Calculated properties

Hf₂NiCu₃AlGa [P3m1, #156], at 2.5 GPa | LDA | calculated bandgap energy 0.00 eV
Nb₃VS₁₀ [Pm, #6] | PBEsol | mean atomic volume 26.4 Å³/atom
Ta₂WB₆ [R-3m, #166], -1% uniaxial strain along [11-20] | MS-PBEl | density of states N(E) averaged over approximately E_F ± 0.2 eV 0.344 states/eV per atom | total energy per atom referenced to zero strain 1.513 meV/atom | σ (uniaxial, tension positive) -5.171 GPa
Cu₆Si [R-3m, #166] | LDA | ΔH_f -0.04 eV per atom